Simulation summary

Q: What does r2SCAN+rVV10 give for Pt_{Ru} in RhRu3 [P6_3/mmc] (1 in 18)?
A: The ΔE_sub is 0.1 eV.

Q: What does r2SCAN give for Hg_{Zn} in ZnRh4Hf2Sc [R-3m] (1 in 4)?
A: The ΔE_sub is 0.9 eV.

Q: What does PBEsol give for InB3P2As2 [Amm2]?
A: The bulk elastic modulus is 106 GPa.

Q: What does PBEsol give for neutral Ca_{Na} in InCa3Na3P4 [P6_3mc] (44-atom cell, from the pure elements)?
A: The defect formation enthalpy ΔHf is -0.5 eV.

Q: What does HSE12 give for neutral v_{Ba} (next to 3 Ag and 4 Cu) in CuAg3Ba4 [Pmm2] (32-atom cell)?
A: The density of states within about 0.4 eV of the Fermi energy is 0.571 states/eV per atom.

Q: What does PBEsol give for the Ca2N2I (010) surface [C2/c] (8.1 Å film)?
A: The electron affinity (EA) is 2.6 eV.

Q: What does HSE06 give for Hg_{Cd} in Zn2CdTe3 [Cc] (1 in 6) (remark: doubtful: it includes the strain energy of another functional's geometry)?
A: The ΔE_sub is 0.6 eV.

Task: estimate the HSE06 result for NiNb2Ge2 [C2/m].
Answer: density of states within about 0.2 eV of the Fermi energy 0.180 states/eV per atom

Task: estimate the HSE06 result for Ti_{Zr} in pyrochlore lanthanum zirconium oxide (1 in 8).
Answer: computed widest band gap in the vicinity of the Fermi level 5.198 eV and computed gap between the highest occupied and lowest unoccupied levels 5.198 eV

Task: estimate the r2SCAN+rVV10 result for the SnPb4S5 (010) surface [C2/m] (4.1 Å film).
Answer: IP 4.9 eV

Task: estimate the HSE06 result for Pb_{Cu} in Cu2BaO2 [I4_1/amd] (1 in 12) (remark: doubtful).
Answer: computed widest band gap in the vicinity of the Fermi level 0.837 eV, total magnetic moment per cell 0.000 μB and maximum local spin moment 0.000 μB

Q: What does HISS give for neutral v_{O} (next to 1 Al and 3 Mg) in AlLuMgO4 [R3m] (28-atom cell)?
A: The computed widest band gap in the vicinity of the Fermi level is 3.510 eV and the computed gap between the highest occupied and lowest unoccupied levels is 3.510 eV.